First-principles data

monoclinic Ho4MgS7(31-1) surface [Cm] | r2SCAN+rVV10 | surface energy σ: 0.84 J/m2
cubic Ba2BiScO6(211) surface [Fm-3m] | DFT-r2SCAN | surface energy σ: 1.18 J/m2